Simulation summary

Compound; Space group; System; Theory; Remark; Result; measured
AlHf3C; Cmcm; (011) face; DFT-r2SCAN; -; electron work function 3.7 eV; -
Fm-3m Al(100)/P4_2/mnm FeGa3(001) interface; -; -; r2SCAN+rVV10 with HSE06 band edges; this method failed a lab check: a barrier's change between two metals on one substrate; "Schottky barrier height for electrons 0.396 eV; Schottky barrier height for holes 0.525 eV"; -
B2 TiCo; Pm-3m; -; DFT-r2SCAN; -; mean atomic volume 13 Å³/atom; -
Gd on a GaAs(100) substrate; -; -; DFT-r2SCAN; -; energy per unit interface area -3.55 J/m^2; -
P-43m Cu3VS4(110) covered by R3c BiFeO3(11-20); -; -; r2SCAN+rVV10; -; "W_sep 0.977 J/m^2; shortest nearest-neighbor distance across the interface 1.89 Å; interface dipole potential step ΔV 0.439 eV"; -
AlxGa1−xN (x = 0.1875)/In0.0625Al0.0625Ga0.875N heterojunction grown on Al0.1875Ga0.8125N(0001); -; -; HSE06 with spin–orbit coupling; this method failed a lab check: barrier for holes; valence band offset (Al0.1875Ga0.8125N relative to In0.0625Al0.0625Ga0.875N) -0.194 eV; -
C2/c ZnSiO3(100) covered by Fm-3m Au(111); -; -; r2SCAN+rVV10; -; "shortest nearest-neighbor distance across the interface 2.55 Å; interface dipole potential step ΔV 0.00125 eV"; -
film of Ni(111) on wurtzite-type ZnO(10−10); -; -; r2SCAN+rVV10 with HSE06 band edges; -; Schottky barrier height for electrons 0.347 eV; Ni on ZnO: Schottky barrier for electrons 0.613 eV (MSM photodetector contact)
P6/mmm YSi2(10-11) covered by Cmcm YGe(010); -; -; r2SCAN+rVV10; -; "W_sep 1.73 J/m^2; shortest nearest-neighbor distance across the interface 2.50 Å; work function of YGe minus that of YSi2 -1.45 eV"; -
F-43m AlSb(111)B covered by P-31m Ta2N(0001); -; -; r2SCAN+rVV10; this method failed a lab check: work of separation; W_sep 3.33 J/m^2; -
P6_3/mmc SrAgP(0001)/P6_3/mmc BN(0001); -; -; r2SCAN+rVV10 with HSE06 band edges; -; "valence band offset (SrAgP relative to BN) 5.22 eV; conduction band offset (SrAgP relative to BN) 0.651 eV"; -
CuGeAs2; I-42d; -; DFT-r2SCAN; -; mean atomic volume 21 Å³/atom; -
P4_2/mnm SnO2(100) covered by Fddd Sc2Te3(001); -; -; r2SCAN+rVV10; -; "W_sep 0.889 J/m^2; shortest nearest-neighbor distance across the interface 1.93 Å; interface dipole potential step ΔV -1.03 eV"; -
Pnnm OsAs2(010) on I-42d CuInSe2(103); -; -; r2SCAN+rVV10 with HSE06 band edges; -; "valence band offset (OsAs2 relative to CuInSe2) -0.165 eV; conduction band offset (OsAs2 relative to CuInSe2) 0.348 eV"; -
defect chalcopyrite zinc gallium telluride; -; -; DFT-HSE06; -; computed energy band gap 1.8 eV; band gap 1.35 eV (defect chalcopyrite, 298 K)
R-3m BaNiF6(11-20) covered by P6_3/mmc C(0001); -; -; r2SCAN+rVV10; this method failed a lab check: work of separation; W_sep 0.375 J/m^2; -